Calculated properties

We ran HSE06 on S at the O position paired with an O vacancy (SO–VO) in beta-Ga2O3 (on the O site with 3 Ga neighbours at a mean 1.91 Å and the O site with 3 Ga neighbours at a mean 1.91 Å, net spin 0 μB at charge +2 and 1 μB at charge +1, in a metastable form at charge +2) (remark: one charge is never the lowest (negative U); one vibration describes it poorly; such values missed their lab check) and found that its Huang Rhys factor (charge +2, from the geometry of charge +1) is 86, its effective phonon energy (charge +2, along the +2/+1 configuration coordinate) is 14 meV and its effective phonon energy (charge +1, along the +2/+1 configuration coordinate) is 21 meV.
We ran r2SCAN on C on O's site next to interstitial H in HfZrO4 (space group Pc) (on the O site with 1 Hf + 2 Zr neighbours at a mean 2.11 Å, net spin 0 μB at charge +1 and 1 μB at charge 0) (remark: a lower electronic state was found; one charge is never the lowest (negative U); one vibration describes it poorly; such values missed their lab check) and found that its Huang Rhys factor (charge +1, from the geometry of charge 0) is 35, its effective phonon energy (charge +1, along the +1/0 configuration coordinate) is 60 meV and its effective phonon energy (charge 0, along the +1/0 configuration coordinate) is 36 meV.
We ran r2SCAN on Ni at the Y position (NiY) in cubic Y2O3 (space group Ia-3) (on the Y site with 6 O neighbours at a mean 2.28 Å, net spin 2 μB at charge -1 and 1 μB at charge -2, in a metastable form at charge -1) (remark: one vibration describes it poorly; such values missed their lab check) and found that its Huang Rhys factor (charge -1, from the geometry of charge -2) is 69, its effective phonon energy (charge -1, along the -1/-2 configuration coordinate) is 19 meV and its effective phonon energy (charge -2, along the -1/-2 configuration coordinate) is 20 meV.
We ran r2SCAN on Sb on Zn's site in ZnTe (space group F-43m) (net spin 1 μB at charge 0 and 0 μB at charge -1) (remark: one vibration describes it poorly; such values missed their lab check) and found that its Huang Rhys factor (charge 0, from the geometry of charge -1) is 47, its effective phonon energy (charge 0, along the 0/-1 configuration coordinate) is 14 meV, its Huang Rhys factor (charge -1, from the geometry of charge 0) is 37, its effective phonon energy (charge -1, along the 0/-1 configuration coordinate) is 13 meV and its emission width at 0 K (hole capture at charge -1) is 0.10 eV.
When N in an interstitial position (N_i) in cubic In2O3 (net spin 0 μB at charge +3 and 1 μB at charge +2) is calculated with r2SCAN (remark: a lower electronic state was found; one vibration describes it poorly; such values missed their lab check), the Huang Rhys factor (charge +3, from the geometry of charge +2) is 29, the effective phonon energy (charge +3, along the +3/+2 configuration coordinate) is 34 meV and the effective phonon energy (charge +2, along the +3/+2 configuration coordinate) is 43 meV.
When In on Si's site next to interstitial O in diamond cubic Si (space group Fd-3m) (net spin 1 μB at charge 0 and 0 μB at charge -1) is calculated with HSE06 (remark: the pair isn't bound at some charges; one vibration describes it poorly; from an extrapolated curve; such values missed their lab check), the Huang Rhys factor (charge 0, from the geometry of charge -1) is 13.
We ran DD-r²SCAN on Si on C's site next to a vacancy of C in 4H-SiC (space group P63mc) (on the quasi-cubic site of C and the quasi-cubic site of C, net spin 1 μB at charge -1 and 0 μB at charge -2) (remark: the same atoms are lower as another defect; it has rearranged away from the named sites; one vibration describes it poorly; such values missed their lab check) and found that its Huang Rhys factor (charge -1, from the geometry of charge -2) is 12, its effective phonon energy (charge -1, along the -1/-2 configuration coordinate) is 39 meV, its Huang Rhys factor (charge -2, from the geometry of charge -1) is 25 and its effective phonon energy (charge -2, along the -1/-2 configuration coordinate) is 31 meV.
When interstitial O in hexagonal La2O3 (space group P-3m1) (net spin 0 μB at charge 0 and 1 μB at charge -1, in a metastable form at charge 0) is calculated with HISS (remark: a lower electronic state was found; one charge is never the lowest (negative U); one vibration describes it poorly; from an extrapolated curve; such values missed their lab check), the Huang Rhys factor (charge -1, from the geometry of charge 0) is 220.
We ran HSE06 on Al at the Ga position paired with the O self-interstitial (Al_Ga–O_i) in monoclinic InGaZnO4 (space group P2/m) (with its cations ordered, net spin 0 μB at charge +2 and 1 μB at charge +1) (remark: one vibration describes it poorly; from an extrapolated curve; such values missed their lab check) and found that its Huang Rhys factor (charge +2, from the geometry of charge +1) is 50 and its Huang Rhys factor (charge +1, from the geometry of charge +2) is 140.
We ran r2SCAN on Zn at the Ga position paired with a Ga vacancy (ZnGa–VGa) in GaAs (net spin 2 μB at charge 0 and 1 μB at charge -1) (remark: the same atoms are lower as another defect; it has rearranged away from the named sites; the spin is unsure; one vibration describes it poorly; from an extrapolated curve; such values missed their lab check) and found that its Huang Rhys factor (charge 0, from the geometry of charge -1) is 26.
When As at the N position paired with the N self-interstitial (As_N–N_i) in GaN (net spin 0 μB at charge +3 and 1 μB at charge +2) is calculated with DD-r²SCAN (remark: it has rearranged away from the named sites; one charge is never the lowest (negative U); one vibration describes it poorly; such values missed their lab check), the Huang Rhys factor (charge +3, from the geometry of charge +2) is 57, the effective phonon energy (charge +3, along the +3/+2 configuration coordinate) is 27 meV and the effective phonon energy (charge +2, along the +3/+2 configuration coordinate) is 16 meV.
We ran DD-r²SCAN on Mg at the Si position paired with an O vacancy (MgSi–VO) in α-quartz SiO2 (space group P3_221) (net spin 0 μB at charge 0 and 1 μB at charge -1, in a metastable form at charge -1) (remark: one vibration describes it poorly; such values missed their lab check) and found that its Huang Rhys factor (charge 0, from the geometry of charge -1) is 88, its effective phonon energy (charge 0, along the 0/-1 configuration coordinate) is 33 meV, its effective phonon energy (charge -1, along the 0/-1 configuration coordinate) is 17 meV and its emission width at 0 K (hole capture at charge -1) is 0.53 eV.
When a vacancy of O in θ-Al2O3 (space group C2/m) (on the O site with 3 Al neighbours at a mean 1.83 Å, net spin 0 μB at charge +2 and 1 μB at charge +1) is calculated with DD-r²SCAN (remark: one charge is never the lowest (negative U); one vibration describes it poorly; such values missed their lab check), the Huang Rhys factor (charge +2, from the geometry of charge +1) is 63, the effective phonon energy (charge +2, along the +2/+1 configuration coordinate) is 37 meV, the Huang Rhys factor (charge +1, from the geometry of charge +2) is 54, the effective phonon energy (charge +1, along the +2/+1 configuration coordinate) is 40 meV, the emission width at 0 K (electron capture at charge +2) is 0.50 eV and the emission width at 0 K (hole capture at charge +1) is 0.64 eV.
We ran HISS on Al at the Si position paired with O at the N position (AlSi–ON) in β-Si3N4 (on the N site with 3 Si neighbours at a mean 1.73 Å, net spin 0 μB at charge 0 and 1 μB at charge -1) (remark: one charge is never the lowest (negative U); one vibration describes it poorly; such values missed their lab check) and found that its Huang Rhys factor (charge 0, from the geometry of charge -1) is 51, its effective phonon energy (charge 0, along the 0/-1 configuration coordinate) is 69 meV, its effective phonon energy (charge -1, along the 0/-1 configuration coordinate) is 39 meV and its emission width at 0 K (hole capture at charge -1) is 0.60 eV.
We ran r2SCAN on Be at the Zr position (BeZr) in monoclinic ZrO2 (space group P2_1/c) (net spin 0 μB at charge 0 and 1 μB at charge -1, in a metastable form at charge -1) (remark: it has rearranged away from the named sites; the same atoms are lower as another defect; one charge is never the lowest (negative U); one vibration describes it poorly; from an extrapolated curve; such values missed their lab check) and found that its Huang Rhys factor (charge 0, from the geometry of charge -1) is 31 and its Huang Rhys factor (charge -1, from the geometry of charge 0) is 96.